First-principles data

1. m-ZrO₂, complex formed by Ta replacing Zr and a H interstitial defect, charge -1, spin 1/2, about C1 symmetry, nucleus: H with 1 Ta at 1.81 Å and 1 Zr at 2.18 Å, part of the defect, 1.81 Å from the atom with the most spin: PBEsol on HSE06 geometries A_iso(¹H) -14.7 MHz, ¹H anisotropic hyperfine constant b (A∥ = a + 2b) 4.94 MHz, spin density integrated over the atom's Voronoi cell 0.005 electrons
2. HfZrO4 (Pc), Y on Zr's site next to interstitial H, net spin 1 μB at charge -1 and 0 μB at charge -2, in a metastable form at charge -1: DD-r2SCAN (remark: one charge is never the lowest (negative U); such values missed their lab check) Franck–Condon relaxation energy in charge state -1 after a vertical transition from charge state -2 1.87 eV, Huang-Rhys parameter for charge state -1, from the relaxed geometry of charge state -2 69, effective phonon energy ħΩ in charge state -1, along the -1/-2 configuration coordinate 24 meV, Franck–Condon relaxation energy in charge state -2 after a vertical transition from charge state -1 2.55 eV, Huang-Rhys parameter for charge state -2, from the relaxed geometry of charge state -1 73, effective phonon energy ħΩ in charge state -2, along the -1/-2 configuration coordinate 32 meV
3. layer of atomic H on stepped Ru(101̄5), H areal density 9.9 atoms nm⁻²: RPBE on rescaled rev-vdW-DF2 geometries (remark: the same calculation in rev-vdW-DF2 missed its lab check on pure metals) mean adsorption energy of H per atom, gas-phase ½ H₂ reference, negative if exothermic -0.44 eV
4. interstitial H atom in the vicinity of the a-Al₂O₃/a-SiO₂ interface, d = 0.7 Å from interface 1 into a-SiO₂, bonding: 1 O (q = +1), 2 Al (q = -1): hybrid DFT (HSE06) (remark: one site in one model; a metastable level; this method missed its lab check; includes rebonding) ΔQ between the relaxed geometries of charge states +1 and 0 3.3 amu^½ Å
5. tetragonal Ru₂Al₃ (I4/mmm), free-standing (101) slab, 1.86 nm thick,, 31 atomic layers, symmetric Al termination, as-cut d12 = 0.58 Å to the subsurface Al layer, T = 300 K, I ∥ [11̄1̄]: PBEsol + non-self-consistent spin-orbit coupling on rescaled r2SCAN geometries (remark: not checked against measurements) G_ball/W 6.12 G₀/nm, G_ballistic/A 0.254 ×10¹⁵ S/m², ballistic G/A as a fraction of the bulk value 0.801, bulk-normalized conductivity (CRTA, same τ as bulk) 0.525
6. Cl–Si(111) (one Si–Cl bond per surface Si), band of the Si-Cl stretch of Cl bonded to Si (one mode per cell), 1.2 nm² supercell: rev-vdW-DF2 ⟨d⟩ of the stretching bonds 2.077 Å
7. 4H-SiC(0001), with one OH on each top Si atom, ordered monolayer of the aminosilane C10H12F5NSi (O-H* + R-SiMe2(NMe2) → O-SiMe2R* + HNMe2, R = pentafluorophenyl): BEEF-vdW on rev-vdW-DF2 geometries (remark: this kind of calculation missed its lab check; on the hexagonally stacked one of this polytype's two terraces) surface coverage that minimizes the energy per molecule (out of 2.04, 2.44 and 3.05) 2.04 molecules/nm²
8. bimolecular gas-phase exchange BHBr₂ + SiH₄ → BH₂Br + SiH₃Br: transition-state theory with Eckart tunneling on PBE0-D3(BJ)//ωB97X-D3(BJ) (remark: not checked against measurements) log₁₀ of the rate coefficient in cm³ molecule⁻¹ s⁻¹ at 100 °C in the high-pressure limit -21.4, log₁₀ of the rate coefficient in cm³ molecule⁻¹ s⁻¹ at 200 °C in the high-pressure limit -19.7, log₁₀ of the rate coefficient in cm³ molecule⁻¹ s⁻¹ at 300 °C in the high-pressure limit -18.5, log₁₀ of the rate coefficient in cm³ molecule⁻¹ s⁻¹ at 400 °C in the high-pressure limit -17.7